| formula | space group | case | functional | remark | result |
|---|---|---|---|---|---|
| substitutional Nb on the Ru site in amorphous Ru$_{80}$P$_{20}$ | - | mean over sites | PBEsol on r2SCAN geometries | the same calculation in r2SCAN missed its lab check; a learned potential made the glass; sites were chosen for an easy hop of the host's atom | ΔE$_a$ vs Ru self-diffusion, vacancy hop (barrier difference − binding) -0.82 eV |
| the reaction AlH(hfac)* → Al(hfac)* + H* on Al/Cu-terminated η2-CuAl(001) (axes b < c < a) | - | hfac: hexafluoroacetylacetonate | rev-vdW-DF2 | - | TS Al···H distance (bond cleavage) 2.55 Å; absolute value of the transition-state imaginary frequency, frozen slab 474 cm^-1; net Bader charge of the adsorbate at the transition state -1.69 e; ZPE difference between transition state and initial state -0.07 eV |
| acetylacetone (enol) adsorbed on hydroxylated monoclinic ZrO2(-111), with 2.3 terminal OH, 2.3 bridging OH and 2.3 H2O per nm² | - | coverage 0.75 per nm², intact | ωB97M-V//r2SCAN+rVV10 | not checked against measurements; at best metastable, as a reacted form is lower in r2SCAN+rVV10 | adsorbate binding energy E$_b$ (more negative = stronger binding) -1.32 eV |
| grain-boundary diffusion of N along the (10$\bar{1}$3)[1$\bar{2}$10] symmetric tilt boundary of hcp Ru | - | - | r²SCAN | this method missed its lab check | interstitial N migration energy along [1$\bar{2}$10] 1.35 eV; interstitial N migration energy along [30$\bar{3}$$\bar{2}$] 2.21 eV |
| β-silicon nitride | - | Tc atom occupying a Si lattice site (TcSi), net spin 3 μB at charge -4 and 2 μB at charge -5 | DD-r2SCAN | one charge is never the lowest (negative U); an unsure charge correction; such values missed their lab check | energy released on relaxing charge state -4 from the equilibrium geometry of charge state -5 to its own 0.63 eV; Huang–Rhys S of the final charge state -4 after a vertical transition at the geometry of charge state -5 10; effective phonon energy at charge -4, -4/-5 configuration coordinate 50 meV; energy released on relaxing charge state -5 from the equilibrium geometry of charge state -4 to its own 0.63 eV; Huang–Rhys S of the final charge state -5 after a vertical transition at the geometry of charge state -4 9.8; effective phonon energy at charge -5, -4/-5 configuration coordinate 51 meV |
| Ge(100)-2×1 with the dangling bond of every dimer atom saturated by one H | - | etch step (*Ge)2Ge(OH)2 + H2O(g) → (*Ge)Ge(OH)3 + *GeH (H2O breaking the Ge-Ge back bond; once the site has reacted with 1 H2O), 1.28 nm² cell | HSE06-D3(BJ)//r2SCAN+rVV10 with a ωB97M-V cluster correction | not checked against measurements | binding energy of the reactant to the surface (negative if bound) -0.46 eV; ΔE (separated reactants → product) 0.16 eV |
| low-density a-InGaZnO$_4$ (ρ = 4.75 g/cm³) | - | O atom (bonded to 2 In and 1 Zn; 3.56 Å from the defect) at an O vacancy (charge +2; the missing O was bonded to 2 In and 1 Ga; nearest metals Ga at 2.1 Å, In at 2.3 Å, In at 3.2 Å, In at 3.2 Å and Zn at 4.0 Å) | r²SCAN | not checked against measurements; a learned potential made the glass; includes a lasting rearrangement of the glass; without the cell's charged background, about 0.2 eV higher per unit of positive charge; with the core hole its sign may differ | initial-state O 1s core-level shift (CLS) from the mean O binding energy in the defect-free film -0.22 eV; ΔE$_B$(O 1s, initial state) with respect to the same site in the defect-free cell 0.04 eV |
| a single Ti adatom on Rh(111) under 3% of biaxial compression | - | - | PBEsol | - | adatom–Rh bond length (shortest) at the lowest-barrier diffusion transition state 2.21 Å; adatom height at the transition state of the easiest hop, relative to the clean surface's outermost atom 1.80 Å; net atomic charge from Bader analysis at the saddle of the easiest hop 1.15 e; adatom spin moment magnitude (Hirshfeld) at the lowest-barrier hopping saddle point 0.00 Bohr magnetons |
| a-HfO$_2$ functionalized with OH at 6.7 groups/nm² | - | surface Hf atom (bonded to 6 O, and to Cl of the adsorbate; 1.4 Å below the adsorbate-free surface's top heavy atom) beside intact adsorbed SiMeCl3, coverage 0.84 per nm² | r2SCAN ΔSCF on r2SCAN+rVV10 geometries | its lab check passed, but had no case like this; one small patch, and a learned potential made the glass; its calibration, in a metal, may not carry over; at best metastable, as a reacted form is lower; a bond of the surface opens; less sure for a transition metal in a compound | Hf 4f7/2 binding energy (referenced to the vacuum level of the adsorbate-free surface, calibrated to one measured line) 21.25 eV |
| 4H-silicon carbide | - | defect pair of the F interstitial and a P atom occupying a Si lattice site ($\mathrm{F_{i}}$–$\mathrm{P_{Si}}$), 4H polytype, charge +1, spin 1/2, on the quasi-cubic site of Si, about C1 symmetry, nucleus: Si with 4 C at 1.86 to 1.90 Å, 1.9 Å from the atom with the most spin | HSE06 | this charge is never the stable one | atomic spin population (Voronoi partitioning) 0.000 electrons; net s-electron spin within the atom's projector augmented-wave sphere -0.002 electrons; p contribution to the site's PAW-sphere spin magnetisation -0.008 electrons; d-orbital spin population in the atom's PAW sphere 0.005 electrons |
| monoclinic ordered In$_{0.125}$Al$_{0.875}$N | Cm | K interstitial ($\mathrm{K_{i}}$), an ordered alloy, with chemical potentials relative to the elements of -1.32 eV for K | r2SCAN with HSE06 band edges | a lower state may be missing; not checked against measurements | formation energy (charge +1, Fermi level at VBM) 6.45 eV; formation energy with the Fermi level at midgap 8.71 eV |
| niobium replacing one titanium atom 4.6 Å below the C54 TiSi$_2$(131) surface terminated by silicon and titanium | - | axes a < b < c | BEEF-vdW on rescaled rev-vdW-DF2 geometries | the same calculation in rev-vdW-DF2 missed its lab check on pure metals | ΔE$_{sub}$ (Nb from Nb(s), Ti to Ti(s)) -0.03 eV |
| parallel-plate capacitor of wurtzite-type Al$_{0.86}$B$_{0.14}$N(0001) with both Pt(111) plates grounded | - | 8 cation planes thick, ordered alloy with zigzag chains of the rarer cation, fcc Pt strained to fit the film, abrupt single-domain model | r2SCAN+rVV10 | this method missed its lab check; an electrode reconstructed; includes any change in the interface's bonding | Φ$_n$(P away from electrode) − Φ$_n$(P toward electrode) 0.05 eV; effective electrode screening length (λ$_{eff}$) 0.001 Å |
| gas-phase dissociative electron attachment e⁻ + AlMe2(CH2Ph) → AlMe2⁻ + CH2Ph | - | - | CCSD(T)//ωB97X-D3(BJ) | not checked against measurements | 0 K thermochemical threshold energy 2.11 eV |
| SiH$_4$* → SiH$_3$* + H* on the Si-terminated tetragonal MoSi$_2$(112) surface with 4.0 PF$_3$/nm² preadsorbed | - | 1.24 nm² cell | optB88-vdW//rev-vdW-DF2 | the same calculation in rev-vdW-DF2 missed its lab check on clean surfaces' barriers; the layer has a lower arrangement that the search missed; the surface itself rearranges; counts from the reactant's rearranged layer; the top may be too high, as its layer is in a higher form than the reactant's; the search may have missed a lower arrangement of the layer | apparent activation barrier, referenced to the gas-phase reactant 0.56 eV; ΔΔE_TS (covered − clean, each vs. gas phase) 0.29 eV |
| amorphous In-Ga mixed oxide with a molar In-to-Ga ratio of 1:2 | - | O atom (bonded to 1 In and 2 Ga; to 2 In and 1 Ga without the defect; 1.63 Å from the defect) at an O vacancy with one H 3.4 Å away (charge +1; as H on metal; the missing O was bonded to 1 In and 3 Ga; the metals nearest to the vacant site are Ga at 1.8 Å, Ga at 2.0 Å, Ga at 2.2 Å, In at 2.7 Å and Ga at 3.3 Å) | LAK on r2SCAN geometries | such values missed their lab check; a learned potential made the glass | C_Q(¹⁷O) 3.24 MHz |
| one H2 molecule on free-standing graphene with a ten-atom hole (two fused rings) whose 8 rim atoms each carry one H | - | at the transition state for passing through | r2SCAN+rVV10 | - | d(COM–sheet mid-plane) 0.02 Å; lateral center-of-mass offset from the defect center 0.01 Å; tilt angle of the molecule with respect to the normal of the sheet 37 °; Bader charge of the molecule 0.00 e; closest H···H contact between the molecule and the sheet 2.23 Å; H-H bond length in the molecule 0.743 Å |
| clean (110)-oriented GaP surface | - | neutral C atom on P's site, 1.25 nm² cell | RPBE//r2SCAN+rVV10 | r2SCAN+rVV10 missed its lab check | segregation energy from the sixth atomic layer to the top atomic layer, negative if favourable 0.12 eV; E$_{seg}$ (layer 6 → layer 2), negative if favorable -0.11 eV; subsurface segregation energy from layer 6 to layer 3, negative if favored 0.12 eV; segregation energy from the sixth to the fourth atomic layer, negative if favourable -0.03 eV |
| Hf–O bond cleavage in Hf(OH)$_3$-OHf(OH)$_3$ (a cluster model of HfO$_2$) by HF in aqueous solution | - | 2 further explicit waters, etchant at 1 mol/L, a path on which the metal first binds the new group | PBE0-D3(BJ)/SMD//B3LYP-D4 | this method missed its lab check; the change with temperature is unreliable; the metal has fewer neighbors than in many solids, so may react far more easily than its film; the metal may hold too few waters; ωB97M-V's barriers on metals are below measured ones; forms with a further bridge, which can be much lower, were left out | lg(k/s⁻¹) per bond from Eyring theory at 80 °C and c(etchant) = 1 mol/L 6.3 |
| GeO$_2$ (amorphous) | - | reaction Ge-O + NH3 → Ge-NH2 + H-O of one molecule with one Ge-O bond, at one 1.75 Å bond picked for a low transition state, with the attacked Ge bonded to 4 O, and the leaving O to 2 Ge at an angle of 160° to the bond, in the product | r2SCAN+rVV10 | a learned potential made the glass; the product is barely a minimum | d(Ge–O) between the attacked and leaving atoms 3.03 Å; internuclear distance r between the attacked germanium and the nitrogen of the attacking molecule 1.84 Å; separation of the migrating hydrogen from the molecule-derived nitrogen 1.47 Å; leaving O–transferred H separation 1.05 Å |
| (101)-oriented alpha-cristobalite SiO$_2$ with 4.9 Q3 Si-OH surface sites per nm² | - | band of the antisymmetric deformation of CH3 bonded to C (2 modes per cell) at the reacting site after the step O-H* + SiMe3(OEt) → O-SiMe2(OEt)* + CH4, 1.6 nm² cell | rev-vdW-DF2 | such values missed their lab check in r2SCAN+rVV10; the product may have lower forms | intensity-weighted harmonic frequency ΣI_iω_i/ΣI_i 1434 cm^-1 |
| wurtzite GaN | P63mc | Ge on Ga's site next to interstitial N, charge +1, C1 but nearly Cs symmetry, local vibrational mode: the 2nd highest of 4, an asymmetric Ge-N-Ga stretch | r²SCAN | - | fractional contribution of the defect's nitrogen atom to the kinetic energy of the mode 0.80; modal KE fraction (N neighbor, 1.34 Å from defect N) 0.05; fraction of the mode's kinetic energy on a Ge atom 1.81 Å from the defect's N atom 0.04; angle between the c axis and the displacement of the defect N atom 37 ° |
| gaseous W(CO)4(py) | - | name: tetracarbonyl(pyridine)tungsten | ωB97X-D3(BJ) | - | zero-point vibrational energy (ZPVE) 3.410 eV |
| aqueous Si-Si cleavage reaction between HF and the SiF$_3$-SiH$_2$OH cluster model of silicon | - | 3 further explicit waters, etchant at 1 mol/L, associative path | ωB97M-V/C-PCM//B3LYP-D4 | this method missed its lab check | G(reactant complex) − G(separated reactants) at 25 °C 24.5 kJ mol⁻¹; Gibbs energy of the first transition state relative to the separated reactants (Si-F forms, Si-O forms and H transfer, 25 °C) 58.0 kJ/mol; ΔG$_{IM}$ relative to the sum of the isolated reactants (adduct intermediate, T = 25 °C) 44.7 kJ mol⁻¹; G(TS2) − G(separated reactants) for Si–Si breaking with 3 H transfers at 25 °C 91.6 kJ mol⁻¹; ΔG(separated reactants → product complex) at 25 °C -114.6 kJ mol⁻¹ |
| rutile tin dioxide | P4$_2$/mnm | defect pair of a Zn atom occupying a Sn lattice site and an Al atom occupying a Sn lattice site (ZnSn–AlSn), in its lowest form at each charge | DD-r2SCAN | the pair may not be bound; not checked against measurements | lowest principal value of the defect elastic dipole, q = -3, Fermi energy at the valence-band maximum (expansion positive) -10.4 eV; elastic dipole tensor, middle principal component, q = -3, E$_F$ at VBM, positive if the defect expands the lattice -5.1 eV; highest principal component of the elastic dipole tensor, P$_{max}$ (charge state -3, Fermi level at the valence band maximum, positive for expansion of the host) -2.8 eV |
| rhombohedral barium titanate | R3m | W atom occupying a Ti lattice site (WTi) | HSE06 | a further charge may be stable | most positive thermodynamically stable charge state 2 e; lowest value of q among the stable charge states 0.00 e |
| cleavage of the Ti–O bond by aqueous F⁻ in the Ti(OH)F$_2$-OTi(OH)$_3$ cluster model of TiO$_2$ | - | 3 further explicit waters, etchant at 1 mol/L, a path on which the metal first binds the new group | ωB97M-V/C-PCM//B3LYP-D4 | this method missed its lab check; no saddle was found, so a constrained structure stands in for it; includes the metal's uptake of water; the metal may hold too few waters; forms with a further bridge, which can be much lower, were left out | relative Gibbs energy of TS3 (Ti-O scission, 25 °C, separated reactants = 0) -30.0 kJ mol⁻¹ |
| intermediate 3 for water attack on the Si–N bond of Si(NHSiH$_3$)(NH$_2$)$_2$–NH$_2$ (model cluster for SiNₓ) with NH$_3$ assistance, in water | - | 3 further explicit waters, etchant at 1 mol/L, associative path; at this point: adduct | ωB97M-V/SMD//B3LYP-D4 | - | Si-N Wiberg bond order (bond to the leaving group) 0.35; intrinsic atomic orbital partial charge on the central silicon atom 1.72 e; IAO charge on the leaving N -0.77 e; Wiberg bond order of the new Si–O bond 0.59 |
| aluminum nitride (AlN) | - | defect pair of a S atom occupying a N lattice site and a S atom occupying a N lattice site (SN–SN), charge -1, spin 1/2, about Cs symmetry, nucleus: Al with 4 N at 1.89 to 1.91 Å, 2.64 Å from the atom with the most spin, mean of 2 alike | r2SCAN on HSE06 geometries | - | quadrupole coupling constant C$_Q$(²⁷Al) 1.38 MHz; atomic spin population (Voronoi partitioning) 0.109 electrons |
| ordered Hf$_{0.5}$Zr$_{0.5}$O$_2$ | P2$_1$ | Sc atom occupying a Hf lattice site (ScHf), an ordered alloy | r2SCAN with HSE06 band edges + a polaron self-interaction correction | less sure for a partly filled d or f shell; a charge may not be stable; the host's gap may be too narrow; this method missed its lab check | (+1/0) charge transition level above the VBM 0.87 eV; donor ionization energy (+1/0) 4.83 eV; acceptor ionization energy (0/-1) 0.91 eV; (0/-1) charge transition level below the CBM 4.80 eV |
| interstitial Cu at the Σ13 (510)[001] symmetric tilt grain boundary in rock-salt TiN | - | one solute atom per 0.91 nm² | r²SCAN | not checked against measurements | effect of solute on work of separation, per solute atom, Rice-Wang (positive = cohesion-enhancing, negative = embrittling), ground-state solute site on either fracture surface 0.68 eV; ΔW$_{sep}$ per unit area with the solute on its preferred fracture surface, at the most stable site 0.12 J m⁻²; FS segregation energy of the solute from an interstitial site in bulk TiN, minimum-energy site on either fracture surface (negative = bound) -6.65 eV |
| gas-phase proton-transfer ligand exchange between Si(CH$_3$)$_3$(N(CH$_3$)$_2$) and CH$_3$CH$_2$OH forming Si(CH$_3$)$_3$(OCH$_2$CH$_3$) + HN(CH$_3$)$_2$ | - | - | r2SCAN-D4//ωB97X-D3(BJ) | the same calculation in ωB97M-V missed its lab check on activation energies | enthalpic barrier at 298 K from infinitely separated reactants along the singlet reaction path 64.8 kJ mol⁻¹ |